DFT results

orthorhombic Pd3Ti3GeSi2 (Imm2) by DFT (PBEsol) => median optical excitation energy 2.425 eV
monoclinic V2Ti2SiC2 (C2/m) by SG4 (remark: doubtful: it includes the strain energy of another functional's geometry) => E_mix (ref. Ti2V2C3 and Ti2V2Si3, both C2/m) 184.6 meV/atom